First-principles data

r2SCAN meta-GGA gives ZnAu$_{3}$ (Pm$\bar{3}$m, cubic) a DOS near E$_{F}$ (about ±0.2 eV) of 0.299 states/eV per atom and a ⟨v$_{F}$⟩ of 11.40 10⁵ m/s.
DFT-LDA predicts that Pt$_{3}$SeS$_{3}$Te$_{2}$ (P3m1, trigonal) ((0001) plane strained biaxially by -1.2%) has a DOS near E$_{F}$ (about ±0.2 eV) of 0.317 states/eV per atom.
DFT (PBEsol) gives In2B3P2Sb3 (Imm2) (on the lattice of In2B3As2Sb3) a DOS near E$_{F}$ (about ±0.2 eV) of 0.204 states/eV per atom.
DFT (PBEsol) gives TiTaCoAl$_{5}$ (P4/mmm, tetragonal) (lattice parameters set to TiTaNbAl$_{5}$ values) a DOS near E$_{F}$ (about ±0.2 eV) of 0.761 states/eV per atom, a spin polarisation in the vicinity of the Fermi level of -7.56 % and a max. atomic spin moment m$_{s}$ of 1.377 Bohr magnetons.
vdW-DF3-opt2 predicts that TiRe (Pm$\bar{3}$m, cubic) has a DOS near E$_{F}$ (about ±0.2 eV) of 0.738 states/eV per atom and a ⟨v$_{F}$⟩ of 6.353 10⁵ m/s.
MVS predicts that ZrInSe (P4/nmm) has a DOS near E$_{F}$ (about ±0.2 eV) of 0.412 states/eV per atom.
DFT (PBEsol) predicts that SrLa (P4/nmm, tetragonal) (lattice parameters set to CaLa values) has a DOS near E$_{F}$ (about ±0.2 eV) of 1.172 states/eV per atom, a Drude plasma energy ħω_p averaged over directions of 3.006 eV, an intraband plasma energy for polarisation parallel to the basal plane of 3.515 eV, an unscreened plasma frequency along c of 1.548 eV, a mean ρ$_{0}$ × λ over crystal directions of 18.34 10⁻¹⁶ Ω m² and an in-plane ρ$_{0}$ × λ (⊥ c) of 13.67 10⁻¹⁶ Ω m².
HSE06 hybrid DFT gives Hf$_{2}$AgCu (P4/mmm, tetragonal) a DOS near E$_{F}$ (about ±0.2 eV) of 0.842 states/eV per atom and a ⟨v$_{F}$⟩ of 4.495 10⁵ m/s.